Calculated properties

Calculations on the (1 0 0) facet of tetragonal Cs2RuO2Cl4 [I4/mmm] (7.2 Å thick layer) with PET-MAD-S 1.6 (machine-learned potential) yield a surface formation energy of 0.1 J/m^2.

With PBEsol, we obtain for the (110) surface of Sr3Pd2As3 [Cmcm] (8.1 Å film) a surface formation energy of 1.0 J/m^2.